Formula; Space group; Case; Method; Remark; Result
ZnVF5; C2/c; O substituting for F (site 1 of 3), 10% O; r2SCAN meta-GGA; -; "total spin magnetic moment of the cell 3 Bohr magnetons; maximum spin magnetic moment on a single atom 1.463 Bohr magnetons"
In2Al6AsSb7; P3m1, trigonal; substitutional Ge on the In site (next to 3 As and 1 Sb), 1-in-6 replacement; DFT-LDA; doubtful; "total spin magnetic moment of the cell 0.000 Bohr magnetons; maximum spin magnetic moment on a single atom 0.000 Bohr magnetons"
SnS2; I41/amd, tetragonal; substitutional Rh on the Sn site, 1-in-8 replacement; SOGGA11; -; "total spin magnetic moment of the cell 0.999 Bohr magnetons; maximum spin magnetic moment on a single atom 0.296 Bohr magnetons"
In4Al2P5As; Pmm2; Pb substituting for Al (site 1 of 2), 1 in 4; r2SCAN meta-GGA; doubtful; "total spin magnetic moment of the cell 0.500 Bohr magnetons; maximum spin magnetic moment on a single atom 0.056 Bohr magnetons"
anatase TiO2; -; substitutional Nb on the Ti site, 10% Nb doping, -1% biaxial strain in the (001) plane; DFT (PBEsol); doubtful; "total spin magnetic moment of the cell 0.106 Bohr magnetons; maximum spin magnetic moment on a single atom 0.012 Bohr magnetons"
Ba2SrCaTe4; P2/m, monoclinic; substitutional As on the Te site (next to 3 Ba, 2 Ca and 1 Sr), As doping level: 6.25%; DFT (PBEsol); doubtful: the moment doesn't fit the electron count, so bands are partly filled on this k-mesh; "total spin magnetic moment of the cell 0.509 Bohr magnetons; maximum spin magnetic moment on a single atom 0.268 Bohr magnetons"
TeO3; R-3c, rhombohedral; substitutional Ru on the Te site, 1-in-8 replacement; DFT-LDA; -; "total spin magnetic moment of the cell 2 Bohr magnetons; maximum spin magnetic moment on a single atom 1.065 Bohr magnetons"
B8N3P4As; Pmm2, orthorhombic; substitutional Ge on the B site (site 1 of 6), 1-in-32 replacement; r2SCAN+rVV10; -; "total spin magnetic moment of the cell 1 Bohr magnetons; maximum spin magnetic moment on a single atom 0.169 Bohr magnetons"
FrLiPo; P4/nmm, tetragonal; neutral Cu interstitial, supercell of 24 atoms; optB86b-vdW; -; "total spin magnetic moment of the cell 0.926 Bohr magnetons; maximum spin magnetic moment on a single atom 0.211 Bohr magnetons"
Pb6S5Se; Pmmm, orthorhombic; substitutional Sb on the S site (site 3 of 3), 1-in-10 replacement; r2SCAN meta-GGA; doubtful; "total spin magnetic moment of the cell 0.111 Bohr magnetons; maximum spin magnetic moment on a single atom 0.034 Bohr magnetons"
Ga3Al3N5P; Pm, monoclinic; neutral Ga vacancy (site 2 of 3), supercell of 24 atoms; r2SCAN0; -; "total spin magnetic moment of the cell 1 Bohr magnetons; maximum spin magnetic moment on a single atom 0.589 Bohr magnetons"
Sc5Cu5O13; P1, triclinic; substitutional Y on the Sc site (site 3 of 5), Y doping level: 10%; DFT (PBEsol); doubtful: the cells may be in different spin or electronic states, so their differences needn't come from the stated change; "total spin magnetic moment of the cell 2 Bohr magnetons; maximum spin magnetic moment on a single atom 0.462 Bohr magnetons"
Rb2N3I; P4/mbm; Se substituting for I, 1 in 8; DFT (PBEsol); -; "total spin magnetic moment of the cell 1 Bohr magnetons; maximum spin magnetic moment on a single atom 0.779 Bohr magnetons"
BaFe2B2O7; R32, rhombohedral; substitutional Mn on the Fe site, 1-in-6 replacement; DFT (PBEsol); not the ground state; "total spin magnetic moment of the cell 29 Bohr magnetons; maximum spin magnetic moment on a single atom 3.684 Bohr magnetons"
K2NaFeO3; Cmme, orthorhombic; substitutional F on the O site (next to 1 Fe), 1-in-12 replacement; DFT (PBEsol); -; "total spin magnetic moment of the cell 1 Bohr magnetons; maximum spin magnetic moment on a single atom 3.379 Bohr magnetons"
KCuTe; P63/mmc; Pb substituting for Cu, 1 in 8; r2SCAN+rVV10; doubtful: the moment doesn't fit the electron count, so bands are partly filled on this k-mesh; "total spin magnetic moment of the cell 0.667 Bohr magnetons; maximum spin magnetic moment on a single atom 0.197 Bohr magnetons"
ordered Zr0.5Ti0.5Zn2; F-43m, cubic; neutral Zn vacancy, supercell of 24 atoms; r2SCAN meta-GGA; doubtful; total spin magnetic moment of the cell 10.05 Bohr magnetons
HfMnO4; P2/c, monoclinic; neutral O vacancy (next to 1 Hf and 2 Mn), supercell of 24 atoms; SCAN+rVV10; not the ground state; "total spin magnetic moment of the cell 14 Bohr magnetons; maximum spin magnetic moment on a single atom 3.547 Bohr magnetons"
Mg3Cd2Zn3S8; Pm, monoclinic; substitutional Sb on the Mg site (site 3 of 3), 1-in-6 replacement; DFT-LDA; doubtful; "total spin magnetic moment of the cell 0.330 Bohr magnetons; maximum spin magnetic moment on a single atom 0.170 Bohr magnetons"
Ba2LaCu5S6; C2/m; N substituting for S (3-fold site), 1 in 12; r2SCAN meta-GGA; -; "total spin magnetic moment of the cell 1 Bohr magnetons; maximum spin magnetic moment on a single atom 0.181 Bohr magnetons"
MgBi2O6; P42/mnm; Sc substituting for Bi, 1 in 8; HSE06 hybrid DFT; -; "total spin magnetic moment of the cell 2 Bohr magnetons; maximum spin magnetic moment on a single atom 0.575 Bohr magnetons"
K5AgO2Cl2; Cmmm, orthorhombic; neutral K vacancy (14-fold site), supercell of 30 atoms; mBEEF; -; "total spin magnetic moment of the cell 1 Bohr magnetons; maximum spin magnetic moment on a single atom 0.188 Bohr magnetons"
Fr2NiF6; Fm-3m; neutral H interstitial, 36-atom cell; rMS-RPBEl; -; "total spin magnetic moment of the cell 1.002 Bohr magnetons; maximum spin magnetic moment on a single atom 0.379 Bohr magnetons"
Sr4TiCoO8; Cmmm; S substituting for O (next to 1 Co), 1 in 16; SOGGA; -; "total spin magnetic moment of the cell 2.001 Bohr magnetons; maximum spin magnetic moment on a single atom 0.702 Bohr magnetons"
CsCl2; P-1, triclinic; neutral Cs vacancy, supercell of 30 atoms; DFT-LDA; -; "total spin magnetic moment of the cell 0.999 Bohr magnetons; maximum spin magnetic moment on a single atom 0.307 Bohr magnetons"
GdCuOSe; P4/nmm, tetragonal; substitutional Sb on the Se site, 1-in-8 replacement; r2SCAN meta-GGA; doubtful; "total spin magnetic moment of the cell 56.33 Bohr magnetons; maximum spin magnetic moment on a single atom 6.914 Bohr magnetons"
double perovskite Ba2CoReO6; -; neutral O vacancy, supercell of 40 atoms; r2SCAN meta-GGA; "not the ground state; doubtful"; "total spin magnetic moment of the cell 6 Bohr magnetons; maximum spin magnetic moment on a single atom 2.496 Bohr magnetons"
WMoS2Te2; R3m, rhombohedral; substitutional N on the S site (next to 3 Mo), 1-in-8 replacement; mBEEF; doubtful: the moment doesn't fit the electron count, so bands are partly filled on this k-mesh; "total spin magnetic moment of the cell 0.778 Bohr magnetons; maximum spin magnetic moment on a single atom 0.206 Bohr magnetons"
Ba3W2O9; R-3c, rhombohedral; substitutional Al on the W site, 1-in-4 replacement; r2SCAN+rVV10; -; "total spin magnetic moment of the cell 3 Bohr magnetons; maximum spin magnetic moment on a single atom 0.663 Bohr magnetons"
La3Cu2BiO8; P4mm, tetragonal; substitutional Li on the Cu site (site 1 of 2), 1-in-4 replacement; r2SCAN+rVV10; -; "total spin magnetic moment of the cell 0.000 Bohr magnetons; maximum spin magnetic moment on a single atom 0.000 Bohr magnetons"
CoN2O2I; Pnma, orthorhombic; substitutional S on the N site (site 1 of 2), 1-in-16 replacement; r2SCAN+D3(BJ); -; "total spin magnetic moment of the cell 1 Bohr magnetons; maximum spin magnetic moment on a single atom 0.162 Bohr magnetons"
Ni3V2O8; Cmce; Pt substituting for V, 1 in 4; r2SCAN+rVV10; -; "total spin magnetic moment of the cell 11 Bohr magnetons; maximum spin magnetic moment on a single atom 1.597 Bohr magnetons"